Formula  Symmetry  System  Functional  Work function Φ [eV]
NbRhPt3  -  (001)-oriented film, ~8 Å slab cut parallel to the {110} planes of the tetragonal parent structure  HSEsol  5.03
V3WRu2  Cmmm  (010) surface, 19.1 Å film  HSEsol  4.93